Simulation summary

ScNi₂P₂ (P4/nmm, #129) by DFT-r2SCAN -> average Bader charge of Sc 1.65 e, average Bader charge of Ni -0.15 e, average Bader charge of P -0.67 e
Ni₃Ga₂S₂ (R3̄m, #166) by DFT-r2SCAN -> Ni atomic magnetic moment μ(Ni) 0.13 μB
Mg₂ZnIn (I4/mmm, #139) by DFT-r2SCAN -> mean imaginary dielectric constant ε₂ due to interband transitions at wavelengths of 800 to 2500 nm 19
ZrZnIn2 (P4/mmm) by DFT-r2SCAN -> magnitude of e²qQ/h at the Zn site 14.2 MHz, highest nuclear quadrupole resonance frequency of zinc 4.25 MHz, principal component of the electric field gradient at the indium site 14.3 ×10²¹ V/m², asymmetry parameter of the electric field gradient at In 0.18, magnitude of e²qQ/h at the In site 267 MHz, highest nuclear quadrupole resonance frequency of indium 44.3 MHz